DFT results

monoclinic CuF$_6$FeNa (space group C2/c, No. 15) was studied in PBE, where its largest atomic magnetic moment equals 3.71 Bohr magnetons, its volume magnetization μ$_{0M}$ equals 0.41 T and its energy gain of the FM state over the most stable alternative spin configuration equals 26 meV per magnetic atom.
Within r2SCAN+rVV10, trigonal CoTe$_2$ (cobalt ditelluride) (space group P$\bar{3}$m1, No. 164) is found to have a formation enthalpy of -0.2 eV atom⁻¹. Measurements on CoTe2 (Pnnm) find a formation enthalpy of -19.5 kcal/mol (measured at 603-723 K, corrected to 298 K with estimated heat capacity change, emf cell).
Within PBE, rhombohedral AuLuO$_2$ (space group R$\bar{3}$m, No. 166) is found to have a V/N of 16 A^3/atom.
Within PBE, Li3HS (space group Pm-3m) is found to have a density of 1.63 g/cm^3, a formation energy with respect to competing phases of 54 meV/atom and a cohesive energy per atom of 2.96 eV atom⁻¹.
Within r2SCAN+rVV10, orthorhombic As$_2$CoK$_2$ (space group Cmcm, No. 63) is found to have a density of 3.81 g/cm^3, a cohesive energy per atom of 2.89 eV atom⁻¹ and a total DOS at the Fermi energy of 0.277 per eV per atom.
orthorhombic B$_2$GdPt$_5$ (space group Cmc2$_1$, No. 36) was studied in r2SCAN, where its V/N equals 15 A^3/atom.
Within r2SCAN, CuAl2-type diiron boride is found to have a calculated band-gap energy of 0.0 eV. Experimentally, Fe2B (I4/mcm) has a band gap of 0 eV (a metal, no gap).
Within HSE06, monoclinic GeHgS$_4$Zn (space group Pc, No. 7) is found to have a calculated band-gap energy of 2.7 eV.
monoclinic F$_6$GdNa$_3$ (space group P2$_1$/m, No. 11) was studied in r2SCAN+rVV10, where its formation enthalpy equals -3.5 eV atom⁻¹.
orthorhombic CrLi$_2$O$_4$Ti (space group Imma, No. 74) was studied in r2SCAN+U, where its net spin moment equals 0.2 Bohr magnetons per atom.
CoMnFe2O6 (space group R3) was studied in HSE06, where its formation enthalpy equals -1.7 eV atom⁻¹.
Within r2SCAN, orthorhombic BaCu$_3$O$_4$ (space group Cmmm, No. 65) is found to have a current spin polarization along the optimal direction of 0.0 %, a max. AM spin splitting of 0.00 eV and an average altermagnetic spin splitting of 0.000 eV.